Simulation summary

Within HSE06 ΔSCF on r²SCAN+rVV10 geometries, an O atom (in C5H14OSbSiTe; bonded to C and Sb; accepting an H bond from O) of the adsorbed product of the step O-Sb(OEt)2* + Te(SiMe3)2 → O-Sb(OEt)(Te(SiMe3))* + SiMe3(OEt) (earlier: Sb(OEt)3 binds at O-H and loses OEt as EtOH) on SiO2(101) (α-cristobalite, single SiOH: 4.9 nm⁻²) (adsorbed at a surface density of 0.61 × 10¹⁴ per cm²) (remark: not checked against measurements; the product may have lower forms; less sure, as electrons probably drifted into a level that the hole pulls down) is found to have a core-level O 1s binding-energy shift (relative to O bonded to C and Sb in gaseous Sb(OEt)3) of 0.18 eV.
Within HSE06 on r²SCAN geometries, an O atom (bonded to 2 In and 2 Zn; 3.38 Å from the defect) at an O vacancy (charge +2; the missing O was bonded to 3 In and 1 Zn; nearest metals In at 2.0 Å, Zn at 2.3 Å, In at 2.4 Å, In at 2.7 Å and In at 3.5 Å) in amorphous In-Zn mixed oxide with a molar In-to-Zn ratio of 1:3 (remark: such values missed their lab check; a learned potential made the glass; includes a lasting rearrangement of the glass) is found to have a ¹⁷O quadrupole coupling constant (C_Q) of 3.34 MHz.
the reaction SiHCl3* → SiCl3* + H* on Ru/Si-terminated CsCl-type RuSi(110) precovered with 3.1 PF3 per nm² (0.97 nm² cell) was studied in rev-vdW-DF2 (remark: this method missed its lab check on clean surfaces' barriers; the clean surface's value is doubtful), where its change in apparent activation energy relative to the clean surface, both measured from the gas phase equals 0.21 eV.
A Ga atom (bonded to 6 O; 3.31 Å from the defect) at an O vacancy with one H 2.5 Å away (charge -1; as H on metal; the missing O was bonded to 3 Ga; the metals nearest to the vacant site are Ga at 1.1 Å, Ga at 1.6 Å, Ga at 2.5 Å, Ga at 3.1 Å and Ga at 3.4 Å) in glassy Ga2O3 was studied in HSE06 on r²SCAN geometries (remark: such values missed their lab check; a learned potential made the glass; metals trap two of the electrons), where its ⁷¹Ga QCC (C_Q) equals 8.8 MHz.
Within r²SCAN+rVV10, non-polar orthorhombic (Pbcn) Hf0.5Zr0.5O2 with Sc on 3.12% of the cation sites and F on 1.56% of the anion sites (stress-free, one quasi-random Zr16Hf15ScO63F cell) (remark: not checked against measurements) is found to have a shortest pseudocubic lattice parameter of 4.953 angstrom, a pseudocubic lattice parameter b_pc, with a_pc ≤ b_pc ≤ c_pc of 5.206 angstrom and a longest edge of the pseudocubic cell of 5.689 angstrom.
The H_i–Vac_Ge complex in alpha-quartz germanium dioxide (space group P3121) (C1 geometry, q = -3) was studied in r2SCAN, where its H–O bond length at the defect (72-site supercell, single k-point) equals 1.051 angstrom, its d(H···O) to the closest acceptor faced by the defect H (72-site supercell, 1 k-point) equals 1.482 angstrom and its total spin magnetic moment equals 0 μ_B.
The band of the Ga-O stretch of OH bonded to Ga (one mode per cell) at the reacting site before the step O-H* + O-SiH2(NHtBu)* → (O)2SiH2* + tBuNH2 (earlier: SiH2(NHtBu)2 binds at O-H and loses NHtBu as tBuNH2) on amorphous InGaZnO4 with 6.9 OH/nm² (cell area 1.2 nm²) was studied in PBEsol (remark: not checked against measurements; one small patch, and a learned potential made the glass), where its IR band intensity per simulation cell (electric field along the surface normal) equals 11 km/mol.
Within HSE06 ΔSCF on r²SCAN+rVV10 geometries, a surface Zn atom (bonded to 4 O; 1.2 Å below the adsorbate-free surface's top heavy atom; one of 2 alike) beside the adsorbed product of the step O-H* + O-InMe2* → (O)2InMe* + CH4 (earlier: InMe3 binds at O-H and loses Me as CH4) on (0001)-oriented wurtzite-phase ZnO, surface-hydroxylated to 5.6 bridging OH groups/nm² (adsorbed at a surface density of 0.92 × 10¹⁴ per cm²) (remark: its lab check passed, but had no case like this; the slab has an unscreened polarization field; the slab's own field lowers the top's lines by roughly 0.2 eV against the substrate's; the product may have lower forms) is found to have a Zn 2p3/2 core-level shift with respect to the substrate line of 0.54 eV.